Calculated properties

YCo<sub>4</sub>Si (P-6m2)
functional: r²SCAN
nearest neighbours (Co–Co): 2.38 Å
nearest neighbours (Co–Si): 2.38 Å
nearest neighbours (Y–Co): 2.91 Å